First-principles data

At the BEEF-vdW on rescaled rev-vdW-DF2 geometries level, a substitutional Hf impurity at a lattice site 2.1 Å beneath the (0001) surface of Ru (remark: the same calculation in rev-vdW-DF2 missed its lab check on pure metals) shows a substitution energy (Hf taken from solid Hf, Ru returned to solid Ru) of -1.09 eV and a segregation energy (from the like site 4.2 Å deep, negative if this site is favored) of -0.48 eV. At the r²SCAN+rVV10 on rescaled rev-vdW-DF2 geometries level, Pt in place of one Ni atom 0.7 Å below the Si-terminated NiSi2(111) surface (remark: the same calculation in rev-vdW-DF2 missed its lab check on pure metals) shows a substitution energy (Pt taken from solid Pt, Ni returned to ferromagnetic solid Ni) of -0.11 eV and a segregation energy (from the like site 3.8 Å deep, negative if this site is favored) of -0.15 eV. At the r²SCAN+rVV10 on rescaled rev-vdW-DF2 geometries level, a single P_Si defect in the first atomic layer of Ti5Si3(0001) (Si/Ti termination) (remark: the same calculation in rev-vdW-DF2 missed its lab check on pure metals; the slab may have a lower magnetic state) shows a substitution energy (P taken from gaseous PH3 minus 3/2 H2, Si returned to solid Si) of -1.76 eV and a segregation energy (from the like site 5.1 Å deep, negative if this site is favored) of -0.53 eV. At the RPBE on rescaled rev-vdW-DF2 geometries level, S in place of one Al atom 2.4 Å below the Al(111) surface (S relaxes off the site) (remark: the same calculation in rev-vdW-DF2 missed its lab check on pure metals) shows a substitution energy (S taken from gaseous H2S minus H2, Al returned to solid Al) of 0.63 eV and a segregation energy (from the like site 4.7 Å deep, negative if this site is favored) of -0.23 eV. At the RPBE on rescaled rev-vdW-DF2 geometries level, Ag substituting for one Rh atom 0.7 Å beneath the stepped Rh(211) surface (remark: the same calculation in rev-vdW-DF2 missed its lab check on pure metals) shows a substitution energy (Ag taken from solid Ag, Rh returned to solid Rh) of 0.12 eV and a segregation energy (from the like site 4.5 Å deep, negative if this site is favored) of -1.05 eV. At the rev-vdW-DF2 level, a substitutional S impurity at a lattice site 4.1 Å beneath the (111) surface of Cu (remark: this method missed its lab check on pure metals) shows a substitution energy (S taken from gaseous H2S minus H2, Cu returned to solid Cu) of 0.53 eV. According to rev-vdW-DF2, one Br atom filling a single Mo vacancy 3.1 Å beneath the Si-terminated (112) facet of tetragonal-phase MoSi2 (structural relaxation displaces bromine from the site) (remark: this method missed its lab check on pure metals; metastable, as a structure with a displaced host atom lies over 1 eV lower) has a substitution energy (Br taken from gaseous HBr minus ½ H2, Mo returned to solid Mo) of 5.83 eV. At the r²SCAN+rVV10 on rescaled rev-vdW-DF2 geometries level, P replacing one Si atom in the outermost atomic layer of the Si-terminated (112) surface of tetragonal WSi2 (remark: the same calculation in rev-vdW-DF2 missed its lab check on pure metals) shows a substitution energy (P taken from gaseous PH3 minus 3/2 H2, Si returned to solid Si) of -0.59 eV and a segregation energy (from the like site 4.4 Å deep, negative if this site is favored) of -0.53 eV.